| Crystal | Symmetry | Case | Theory | Calculated band gap Eg [eV] |
|---|---|---|---|---|
| Ti2CrTe4 | No. 12 | up-up-down spin configuration | DFT-PBEsol | 0.00 |
| ZrNbSe4 | P2/m | +3% uniaxial strain along [001], other dimensions held | rev-vdW-DF2 | 0.00 |
| Lu2SeO5 | No. 39 | - | HSE06+D3(BJ) | 4.47 |
| BI3 (boron iodide) | No. 176 | - | r2SCAN+D3(BJ) | 2.96 |